Relaxed structures from a DFT study of Li on Zn's site at the perfect screw dislocation in ZnS (F-43m)

They can include metastable forms and reference structures, such as a clean host or a free molecule. Learned potentials proposed many of the starting structures, and made any amorphous part.

The defect in the dipole's cell (LiS288Zn287, charge -1), relaxed in r2SCAN:
576
Lattice="20.1315 -18.6379 1.9058 19.5898 18.6379 -1.9058 0 0 15.2456" pbc="T T T"
Zn 13.947 9.674 -0.693
Zn 27.184 9.742 -0.739
Zn 24.977 6.633 -0.644
S 24.98 8.968 -0.596
S 13.945 11.988 -0.644
S 22.779 5.846 -0.535
Zn 18.36 6.575 -0.532
S 18.363 8.905 -0.541
Zn 20.556 9.704 -0.509
S 20.551 12.035 -0.391
Zn 16.126 12.779 -0.438
Zn 22.74 12.833 -0.425
S 16.099 15.096 -0.182
S 22.7 15.163 -0.196
Zn 18.266 15.899 -0.125
S 1.879 -0.385 0.176
Zn 4.056 0.425 0.223
Zn 37.137 0.333 0.277
S 29.584 -3.435 0.404
Zn 11.922 -2.742 0.397
S 34.958 -0.471 0.389
S 8.47 -0.348 0.411
S 4.032 2.75 0.447
Zn 6.221 3.541 0.616
Zn 29.637 -5.725 0.707
Zn 32.721 3.442 0.667
S 6.228 5.867 0.66
Zn 30.521 0.337 0.826
S 32.711 5.789 0.8
S 30.514 2.688 0.867
Zn 8.437 6.624 0.874
Zn 10.638 9.76 0.92
Zn 28.294 6.613 1.033
Zn 9.795 -5.762 1.132
S 10.657 2.683 1.06
S 12.852 5.785 1.11
S 28.29 8.952 1.139
Zn 10.637 0.357 1.155
S 26.086 5.863 1.246
S 15.058 8.883 1.225
S 7.593 -6.556 1.314
Zn 12.866 3.451 1.26
Zn 26.091 3.528 1.294
Zn 15.056 6.558 1.272
Zn 23.867 9.735 1.326
S 9.81 -3.428 1.364
S 17.287 2.679 1.437
S 19.474 5.811 1.38
Zn 21.669 6.609 1.372
S 21.671 8.942 1.389
Zn 17.251 9.677 1.362
Li 31.747 -2.696 1.496
S 28.326 -0.346 1.496
S 23.895 2.747 1.461
Zn 19.481 3.48 1.486
S 17.248 12.003 1.464
S 23.863 12.069 1.458
Zn 19.432 12.804 1.528
Zn 5.291 -2.664 1.641
S 15.13 -0.458 1.563
Zn 17.317 0.35 1.649
S 21.744 -0.385 1.732
Zn 23.933 0.418 1.683
Zn 21.575 15.936 1.739
S 19.397 15.13 1.758
S 19.662 -3.512 2.05
Zn 15.258 -2.763 2.068
Zn 21.85 -2.705 2.065
S 5.169 -0.357 2.11
S 38.3 -0.418 2.141
Zn 0.757 0.388 2.105
S 26.28 -3.449 2.197
Zn 28.481 -2.64 2.214
Zn 19.74 -15.165 2.329
S 17.518 -6.638 2.344
S 24.13 -6.572 2.343
Zn 19.709 -5.839 2.28
S 13.086 -3.556 2.309
Zn 7.338 0.453 2.319
S 17.551 -15.964 2.384
S 19.743 -12.829 2.432
Zn 21.937 -12.031 2.439
S 21.941 -9.698 2.419
Zn 17.524 -8.969 2.447
Zn 26.338 -5.781 2.442
Zn 33.802 0.319 2.365
Zn 15.324 -12.086 2.543
Zn 24.14 -8.902 2.48
S 33.838 2.678 2.542
S 7.337 2.77 2.533
S 15.327 -9.751 2.583
Zn 13.107 -5.872 2.554
S 31.637 -0.426 2.646
S 28.567 -9.682 2.664
S 30.766 -6.552 2.679
Zn 31.607 6.585 2.733
Zn 29.409 3.485 2.816
S 9.543 5.822 2.81
Zn 10.903 -8.918 2.871
Zn 9.541 3.489 2.919
S 29.4 5.829 2.912
S 11.739 8.929 2.86
S 10.904 -6.58 2.991
Zn 11.747 6.598 2.984
Zn 32.97 -5.794 3.146
Zn 13.948 9.673 3.113
Zn 27.185 9.743 3.071
S 11.806 -0.519 3.212
S 13.971 2.653 3.198
S 27.2 2.768 3.191
S 16.166 5.778 3.194
Zn 24.979 6.634 3.165
S 24.981 8.969 3.214
S 13.95 11.99 3.159
Zn 6.472 -5.785 3.252
Zn 16.169 3.446 3.32
S 22.78 5.847 3.275
Zn 18.361 6.575 3.278
S 18.365 8.905 3.27
Zn 20.557 9.705 3.302
S 32.992 -3.516 3.43
Zn 8.591 -2.618 3.425
Zn 13.984 0.312 3.418
Zn 27.223 0.44 3.405
S 20.594 2.716 3.404
Zn 22.787 3.515 3.362
S 20.552 12.035 3.42
Zn 16.132 12.776 3.375
Zn 22.742 12.834 3.386
S 6.424 -3.447 3.498
S 18.443 -0.419 3.584
S 25.037 -0.356 3.607
Zn 20.63 0.388 3.613
S 22.7 15.163 3.615
Zn 35.122 -2.775 3.68
S 16.128 15.094 3.653
Zn 18.292 15.905 3.696
Zn 18.552 -2.737 3.933
S 16.371 -3.543 3.993
S 22.969 -3.475 3.999
S 1.882 -0.382 3.987
Zn 4.058 0.427 4.033
Zn 25.164 -2.667 4.055
Zn 37.175 0.354 4.082
S 20.864 -15.92 4.221
S 20.823 -6.602 4.198
Zn 16.41 -5.867 4.245
Zn 23.019 -5.803 4.227
Zn 11.921 -2.741 4.208
S 35.005 -0.45 4.189
S 8.47 -0.348 4.222
Zn 16.439 -15.187 4.312
Zn 23.052 -15.119 4.261
S 23.053 -12.789 4.347
Zn 18.635 -12.062 4.345
Zn 20.833 -8.933 4.318
S 29.677 -3.412 4.303
S 4.034 2.752 4.258
S 16.44 -12.848 4.432
S 18.637 -9.728 4.35
S 25.255 -9.666 4.402
S 14.219 -6.648 4.448
S 27.458 -6.551 4.383
Zn 6.222 3.542 4.427
Zn 25.25 -11.996 4.457
Zn 14.219 -8.977 4.503
Zn 27.463 -8.883 4.54
Zn 29.667 -5.736 4.542
Zn 32.726 3.461 4.474
S 6.228 5.869 4.471
Zn 30.539 0.407 4.572
S 32.715 5.803 4.614
S 12.011 -9.713 4.747
S 30.511 2.738 4.703
Zn 8.437 6.623 4.686
Zn 10.638 9.738 4.736
Zn 28.295 6.616 4.846
Zn 9.795 -5.761 4.943
S 10.657 2.684 4.87
S 12.851 5.787 4.918
Zn 10.636 0.358 4.965
S 15.059 8.883 5.032
S 28.29 8.956 4.952
S 7.593 -6.555 5.125
Zn 12.866 3.452 5.07
Zn 26.089 3.535 5.104
S 26.086 5.868 5.059
Zn 15.057 6.556 5.081
Zn 23.868 9.735 5.136
S 9.81 -3.427 5.176
S 17.287 2.679 5.247
S 19.474 5.811 5.19
Zn 21.67 6.609 5.182
S 21.672 8.942 5.2
Zn 17.253 9.672 5.173
Zn 31.824 -2.728 5.277
S 28.35 -0.321 5.319
S 23.893 2.751 5.272
Zn 19.48 3.48 5.296
S 17.252 11.998 5.276
S 23.864 12.069 5.269
Zn 19.436 12.801 5.34
S 15.129 -0.458 5.373
Zn 5.292 -2.664 5.453
S 21.742 -0.383 5.542
Zn 17.317 0.35 5.459
Zn 23.928 0.423 5.492
S 19.404 15.126 5.58
Zn 21.581 15.935 5.555
S 19.664 -3.51 5.86
Zn 15.257 -2.763 5.879
Zn 21.852 -2.703 5.874
S 5.169 -0.357 5.922
Zn 0.767 0.392 5.918
S 26.292 -3.441 6.009
S 38.311 -0.414 5.956
Zn 19.751 -15.155 6.141
Zn 19.711 -5.836 6.09
S 13.085 -3.556 6.12
Zn 28.471 -2.602 6.057
Zn 33.839 0.307 6.132
Zn 7.338 0.452 6.131
S 17.563 -15.948 6.195
S 19.749 -12.821 6.244
S 21.946 -9.692 6.23
S 17.52 -6.635 6.155
S 24.138 -6.565 6.155
Zn 21.943 -12.025 6.251
Zn 17.527 -8.965 6.258
Zn 24.145 -8.896 6.291
Zn 26.346 -5.776 6.257
S 33.832 2.659 6.345
S 7.336 2.769 6.344
Zn 15.33 -12.079 6.354
S 15.33 -9.745 6.395
Zn 13.107 -5.871 6.365
S 31.661 -0.506 6.355
S 28.565 -9.683 6.476
S 30.767 -6.57 6.508
Zn 31.606 6.587 6.546
Zn 29.396 3.502 6.64
S 9.543 5.819 6.621
Zn 10.904 -8.916 6.683
Zn 9.54 3.487 6.731
S 29.397 5.839 6.732
S 11.741 8.919 6.674
S 10.904 -6.579 6.803
Zn 11.748 6.588 6.797
Zn 13.95 9.664 6.922
Zn 27.185 9.744 6.885
Zn 32.973 -5.854 6.952
S 11.806 -0.519 7.022
S 13.97 2.651 7.008
S 27.192 2.776 7.006
S 16.166 5.774 7.002
Zn 24.978 6.636 6.978
S 24.98 8.97 7.027
S 13.951 11.986 6.967
Zn 6.473 -5.786 7.063
Zn 16.169 3.443 7.131
S 22.779 5.848 7.087
Zn 18.362 6.572 7.089
S 18.366 8.902 7.081
Zn 20.559 9.702 7.113
S 32.948 -3.546 7.223
Zn 8.591 -2.619 7.236
Zn 13.983 0.311 7.229
Zn 27.21 0.45 7.211
S 20.591 2.717 7.215
Zn 22.784 3.516 7.173
S 20.554 12.032 7.232
Zn 16.137 12.772 7.185
Zn 22.743 12.832 7.198
S 6.424 -3.448 7.309
S 18.44 -0.418 7.395
S 25.03 -0.354 7.416
Zn 20.627 0.389 7.423
S 22.702 15.161 7.429
Zn 35.116 -2.765 7.469
S 16.102 15.092 7.452
Zn 18.275 15.899 7.505
Zn 18.549 -2.736 7.742
S 16.369 -3.544 7.803
S 22.969 -3.474 7.808
S 1.883 -0.383 7.802
Zn 4.059 0.426 7.846
Zn 25.162 -2.664 7.867
Zn 37.172 0.348 7.891
S 20.867 -15.917 8.034
S 20.823 -6.602 8.009
Zn 23.019 -5.803 8.038
Zn 11.921 -2.742 8.02
S 34.991 -0.457 7.99
S 8.469 -0.349 8.034
Zn 16.437 -15.194 8.121
Zn 23.055 -15.118 8.074
Zn 20.832 -8.934 8.129
Zn 16.409 -5.867 8.056
S 29.667 -3.421 8.135
S 4.033 2.75 8.07
S 16.437 -12.854 8.243
S 23.054 -12.788 8.159
Zn 18.633 -12.065 8.156
S 18.637 -9.73 8.161
S 25.255 -9.666 8.215
S 27.456 -6.554 8.198
Zn 6.222 3.539 8.239
Zn 25.251 -11.997 8.269
Zn 14.219 -8.977 8.315
S 14.218 -6.648 8.26
Zn 32.722 3.443 8.281
S 6.226 5.866 8.283
Zn 27.462 -8.887 8.355
Zn 29.664 -5.748 8.37
Zn 30.507 0.348 8.381
S 32.711 5.787 8.423
S 30.513 2.686 8.492
Zn 8.435 6.617 8.498
S 12.01 -9.712 8.561
Zn 10.637 9.725 8.552
S 10.656 2.681 8.681
S 12.852 5.78 8.73
Zn 28.29 6.619 8.665
Zn 9.795 -5.761 8.755
Zn 10.636 0.355 8.777
S 15.061 8.874 8.838
S 28.288 8.957 8.767
S 7.593 -6.555 8.937
Zn 12.866 3.447 8.882
Zn 26.081 3.538 8.92
S 26.082 5.87 8.873
Zn 15.057 6.549 8.891
Zn 23.867 9.734 8.949
S 9.81 -3.428 8.987
S 19.473 5.81 9.003
Zn 21.668 6.608 8.995
S 21.671 8.941 9.013
Zn 17.253 9.671 8.984
Zn 31.779 -2.741 9.126
S 28.33 -0.349 9.12
S 17.285 2.679 9.06
S 23.888 2.751 9.084
Zn 19.479 3.479 9.109
S 17.252 11.997 9.085
S 23.863 12.068 9.082
S 15.129 -0.459 9.185
Zn 19.436 12.799 9.15
Zn 5.293 -2.665 9.265
Zn 17.316 0.35 9.272
Zn 23.92 0.424 9.303
S 21.736 -0.384 9.351
S 19.396 15.125 9.386
Zn 21.574 15.933 9.364
S 19.657 -3.513 9.668
Zn 15.257 -2.763 9.691
Zn 21.842 -2.705 9.68
S 5.168 -0.359 9.735
Zn 0.759 0.386 9.73
S 26.279 -3.448 9.818
S 38.299 -0.42 9.768
Zn 19.707 -5.84 9.9
S 13.085 -3.556 9.932
Zn 28.462 -2.628 9.907
Zn 33.833 0.3 9.946
Zn 7.337 0.449 9.943
S 17.557 -15.956 10.006
Zn 19.747 -15.159 9.952
S 21.942 -9.696 10.042
S 17.516 -6.639 9.965
S 24.132 -6.57 9.966
S 19.745 -12.826 10.055
Zn 21.94 -12.029 10.063
Zn 17.524 -8.97 10.069
Zn 24.142 -8.901 10.104
Zn 26.338 -5.782 10.073
Zn 15.324 -12.088 10.164
S 15.327 -9.753 10.206
Zn 13.107 -5.872 10.177
S 31.657 -0.52 10.156
S 33.827 2.65 10.156
S 7.335 2.766 10.156
S 28.563 -9.69 10.288
S 30.765 -6.585 10.322
Zn 29.4 3.473 10.44
S 9.541 5.813 10.433
Zn 31.604 6.577 10.356
Zn 10.903 -8.917 10.497
Zn 9.539 3.482 10.543
S 29.399 5.816 10.537
S 11.74 8.907 10.487
S 10.903 -6.579 10.616
Zn 11.747 6.58 10.609
Zn 13.951 9.646 10.731
Zn 27.183 9.744 10.698
Zn 32.971 -5.87 10.769
S 11.806 -0.52 10.835
S 13.97 2.651 10.822
S 27.191 2.765 10.812
S 16.164 5.776 10.817
Zn 24.975 6.636 10.792
S 24.979 8.97 10.84
S 13.959 11.959 10.765
Zn 6.473 -5.786 10.876
Zn 16.168 3.444 10.944
S 22.777 5.847 10.9
Zn 18.36 6.573 10.902
S 18.363 8.903 10.894
Zn 20.556 9.703 10.925
S 32.937 -3.564 11.016
Zn 8.592 -2.619 11.048
Zn 13.983 0.311 11.042
Zn 27.204 0.439 11.024
S 20.59 2.715 11.028
Zn 22.783 3.515 10.988
S 20.551 12.033 11.044
Zn 16.133 12.774 10.995
Zn 22.741 12.831 11.01
S 6.425 -3.448 11.122
S 18.44 -0.421 11.208
S 25.02 -0.359 11.222
Zn 20.627 0.386 11.238
S 22.7 15.161 11.239
Zn 35.103 -2.775 11.287
S 16.1 15.089 11.259
Zn 18.267 15.897 11.314
S 16.369 -3.546 11.615
S 22.948 -3.481 11.613
Zn 18.55 -2.739 11.555
S 1.876 -0.386 11.614
Zn 25.135 -2.67 11.668
Zn 37.16 0.34 11.706
Zn 4.054 0.423 11.658
S 20.862 -15.923 11.845
S 20.815 -6.608 11.819
Zn 23.01 -5.809 11.849
Zn 11.922 -2.742 11.832
S 34.978 -0.465 11.805
S 8.47 -0.349 11.846
Zn 16.432 -15.2 11.934
Zn 23.05 -15.123 11.885
Zn 20.827 -8.939 11.94
Zn 16.408 -5.87 11.868
S 29.656 -3.43 11.937
S 4.029 2.747 11.881
S 23.05 -12.793 11.971
Zn 18.628 -12.07 11.968
S 18.632 -9.735 11.973
S 25.25 -9.673 12.026
S 27.45 -6.562 12.009
S 16.433 -12.861 12.054
Zn 25.247 -12.002 12.081
Zn 14.217 -8.982 12.126
S 14.217 -6.653 12.071
Zn 32.719 3.433 12.097
Zn 6.219 3.535 12.051
S 6.223 5.861 12.094
Zn 27.458 -8.894 12.167
Zn 29.66 -5.758 12.184
Zn 30.488 0.331 12.23
S 32.708 5.779 12.234
S 30.511 2.672 12.301
Zn 8.433 6.611 12.309
S 12.009 -9.721 12.371
Zn 10.632 9.721 12.361
S 10.656 2.681 12.494
S 12.851 5.782 12.545
Zn 28.293 6.61 12.47
Zn 9.795 -5.761 12.567
Zn 10.636 0.355 12.589
S 28.289 8.95 12.575
Zn 12.866 3.449 12.695
Zn 26.085 3.531 12.73
S 26.083 5.864 12.682
Zn 15.055 6.555 12.707
S 15.056 8.881 12.66
S 7.592 -6.555 12.75
S 9.81 -3.428 12.799
S 19.472 5.81 12.815
Zn 21.667 6.609 12.808
S 21.67 8.941 12.825
Zn 17.25 9.674 12.796
Zn 23.866 9.735 12.762
S 28.314 -0.378 12.921
S 17.286 2.679 12.872
S 23.89 2.746 12.896
Zn 19.48 3.479 12.922
S 17.247 11.999 12.898
S 23.862 12.068 12.894
Zn 31.78 -2.79 12.972
S 15.129 -0.459 12.997
Zn 19.431 12.801 12.962
Zn 5.291 -2.665 13.076
Zn 17.317 0.349 13.084
Zn 23.925 0.418 13.118
S 21.738 -0.387 13.165
S 19.396 15.126 13.194
Zn 21.573 15.933 13.174
S 19.659 -3.515 13.483
Zn 15.258 -2.764 13.503
Zn 21.846 -2.708 13.498
S 5.168 -0.359 13.545
Zn 0.75 0.383 13.543
S 26.233 -3.463 13.608
S 38.29 -0.422 13.583
Zn 19.706 -5.842 13.713
S 13.085 -3.557 13.743
Zn 28.425 -2.682 13.722
S 17.551 -15.962 13.818
Zn 19.741 -15.165 13.764
S 17.515 -6.641 13.778
S 24.119 -6.58 13.775
Zn 33.821 0.292 13.773
Zn 7.337 0.45 13.754
S 19.741 -12.831 13.867
Zn 21.935 -12.034 13.874
S 21.936 -9.703 13.853
Zn 17.522 -8.972 13.881
Zn 24.135 -8.909 13.915
Zn 26.324 -5.791 13.881
Zn 15.322 -12.092 13.977
S 15.325 -9.756 14.018
Zn 13.107 -5.873 13.988
S 31.653 -0.534 13.989
S 33.825 2.647 13.971
S 7.336 2.767 13.968
S 28.558 -9.698 14.099
S 30.765 -6.6 14.125
S 9.542 5.817 14.246
Zn 31.605 6.578 14.167
Zn 10.902 -8.92 14.306
Zn 29.403 3.474 14.251
S 29.399 5.818 14.345
S 11.74 8.919 14.301
S 10.903 -6.582 14.426
Zn 9.54 3.485 14.355
Zn 11.747 6.591 14.422
Zn 32.983 -5.876 14.557
S 11.807 -0.52 14.646
S 13.97 2.652 14.634
S 27.196 2.759 14.621
S 16.165 5.777 14.629
Zn 6.471 -5.785 14.687
S 32.928 -3.618 14.805
Zn 27.217 0.43 14.828
S 20.593 2.715 14.84
Zn 16.169 3.445 14.755
Zn 22.786 3.513 14.799
S 6.424 -3.448 14.933
Zn 8.592 -2.619 14.86
Zn 13.984 0.311 14.854
S 18.442 -0.42 15.02
S 25.03 -0.364 15.037
Zn 35.047 -2.794 15.093
Zn 20.63 0.386 15.05
S 16.37 -3.545 15.427
S 22.959 -3.48 15.433
Zn 18.551 -2.738 15.368
Zn 25.155 -2.677 15.491
S 20.816 -6.608 15.632
S 20.859 -15.925 15.656
Zn 16.429 -15.202 15.748
Zn 23.047 -15.125 15.696
Zn 16.409 -5.869 15.68
Zn 23.013 -5.808 15.662
S 23.047 -12.795 15.782
Zn 18.627 -12.071 15.78
S 18.632 -9.736 15.784
S 25.246 -9.678 15.837
Zn 20.827 -8.939 15.752
S 27.437 -6.574 15.813
S 16.432 -12.862 15.866
Zn 25.245 -12.005 15.892
Zn 14.217 -8.981 15.937
S 14.218 -6.652 15.882
Zn 27.453 -8.898 15.976
S 12.009 -9.72 16.181
